Computed values

With HSE06 hybrid DFT, we obtain for Hf on Si's site in 3C-SiC (F-43m) (with the pure elements as reservoirs) (remark: a hybrid suits this metal reservoir poorly; not checked against measurements) a formation energy with Fermi level in mid gap of 1.95 eV, a most stable charge with Fermi level in mid gap of 0.00 e and a formation energy with Fermi level at valence band top (charge 0) of 1.95 eV.

Calculations on an As dopant on an O site in romarchite (SnO) (atoms exchanged with reservoirs of the pure elements) with rev-vdW-DF2 with HSE06 band edges (remark: an unsure finite-size correction; not converged with the cell's size; not checked against measurements) yield a formation energy with Fermi level in mid gap of 5.43 eV and a most stable charge with Fermi level in mid gap of -1 e.